r2SCAN+D3(BJ) gives TiVSn2S8 (P2/m, no. 10) (-1% biaxial strain in the (001) plane) a net moment of 0.1 μB/atom.

LDA predicts that Fe5CoRh2 (I4/mmm, no. 139) (-2.25% biaxial strain in the (001) plane) has a net moment of 2.1 μB/atom.

PBEsol predicts that La2CoO4 (Cmce, no. 64) (spins alternating (001) planes) has a net moment of 0.0 μB/atom.

r2SCAN gives Ni5Ge (C2/m, no. 12) (+1% biaxial strain in the (100) plane) a net moment of 0.3 μB/atom.